DFT results

cubic CoIr7 (Fm-3m) by HSE06 hybrid DFT -> wavenumber of the lowest-lying optical phonon at the Brillouin zone centre (negative if imaginary) 108.0 cm-1
fergusonite LuNbO4 (C2/c) by DFT (PBEsol) -> wavenumber of the lowest-lying optical phonon at the Brillouin zone centre (negative if imaginary) 110.5 cm-1, mean electronic dielectric constant ε_∞ 5.077, directionally averaged long-wavelength refractive index 2.253
rhombohedral AsIRa2 (R-3m), -1% uniaxial strain along [11-20] by r2SCAN meta-GGA -> wavenumber of the lowest-lying optical phonon at the Brillouin zone centre (negative if imaginary) 49.33 cm-1, mean electronic dielectric constant ε_∞ 5.315, directionally averaged long-wavelength refractive index 2.305
rhombohedral BN, +3% uniaxial strain along [11-20] by r²SCAN+rVV10 -> wavenumber of the lowest-lying optical phonon at the Brillouin zone centre (negative if imaginary) 764.9 cm-1
rhombohedral Pb3S4Sr (R-3m) by r2SCAN meta-GGA -> wavenumber of the lowest-lying optical phonon at the Brillouin zone centre (negative if imaginary) 33.28 cm-1
triclinic CdMg2S2Se4Zn3 (P1), -4.5% biaxial strain in the (100) plane, other dimensions held by DFT (PBEsol) -> wavenumber of the lowest-lying optical phonon at the Brillouin zone centre (negative if imaginary) 35.53 cm-1
LuTiGa (P4/nmm) by DFT (PBEsol) -> wavenumber of the lowest-lying optical phonon at the Brillouin zone centre (negative if imaginary) 76.54 cm-1, basal-plane ρ_e-ph at 300 K 60.62 uOhm cm, ρ_ph(300 K) along c 93.63 uOhm cm, electron-phonon coupling constant λ 0.418, electron mean free path (EMFP) at 300 K 2.703 nm
tetragonal BaN2Sn (P4/nmm) by HSE06 hybrid DFT -> wavenumber of the lowest-lying optical phonon at the Brillouin zone centre (negative if imaginary) 80.83 cm-1